hexagonal MoAl5 (P6_322, No. 182), Cu_Mo defect, 1-in-8 replacement; r²SCAN; density of states within about 0.4 eV of the Fermi level: 0.223 states/eV per atom
La2Pd6B (P-3m1), neutral B interstitial, 27-atom cell, from the pure elements; PET-OMat-S (machine-learned potential); formation energy: 1.52 eV
tetragonal CdHg4S5 (I-4, No. 82); LDA (remark: doubtful: it includes the strain energy of another functional's geometry); formation energy: -0.40 eV per atom
Ca2Zn2Bi3 (P-1); PBEsol; density of states within about 0.4 eV of the Fermi level: 0.185 states/eV per atom
tetragonal Ba2Zn3In4Sn (P-4m2, No. 115); r2SCAN+SOC; formation energy: -0.42 eV per atom
hexagonal LaPt2Al3 (P6/mmm, No. 191); HSE06; density of states within about 0.4 eV of the Fermi level: 0.422 states/eV per atom
rhombohedral Mg4Au2Sn (R-3m, No. 166), In_Sn defect, 1-in-4 replacement; MACE-MPA-0 (machine-learned potential); substitution energy: 0.03 eV
TaNb2Mo3 (Amm2), (110) surface, 7.8 Å film; HSE06; calculated band gap: 0.00 eV
orthorhombic VIr5(010) (Cmmm, No. 65), slab thickness = 11.4 Å; PET-MAD-S 1.6 (machine-learned potential); surface energy: 2.80 J/m²
trigonal MgYNi2Ga2(10-10) (P-3m1, No. 164), slab thickness = 3.6 Å; vdW-DF2; work function: 4.52 eV
orthorhombic NiTi2O5(001) (Cmcm, No. 63), slab thickness = 4.9 Å; HSE06; magnetic moment: 0.25 μB per atom
Hf3Al2, thin (100)-oriented layer, around 11 Å in thickness; r²SCAN; work function: 3.80 eV
monoclinic SrPbCdO2Cl2 (Cm, No. 8); HISS; calculated widest gap near the Fermi level: 4.437 eV; calculated gap between filled and empty levels: 4.437 eV
orthorhombic Ba3LaSr4Zn2 (Amm2, No. 38); SevenNet-l3i5 (machine-learned potential); transverse speed of sound in a polycrystal: 1.480 km/s; elastic Debye temperature: 136.2 K
orthorhombic Al2MnWO8 (Cmmm, No. 65); PBEsol (remark: without LO-TO splitting); highest zone-center phonon: 873 cm⁻¹
LaAlSe3 (C2/m), I substituting for Se (next to 2 Al), 1 in 18; PBEsol; calculated widest gap near the Fermi level: 1.080 eV; calculated gap between filled and empty levels: 0.000 eV